First-principles data

Q: What does DFT-r2SCAN give for PdPtSe4 in P2_1/c (remark: doubtful: it includes the strain energy of another functional's geometry)?
A: The formation energy referenced to the Pa-3 phases of PdSe2 and PtSe2 is 8.718 meV atom⁻¹.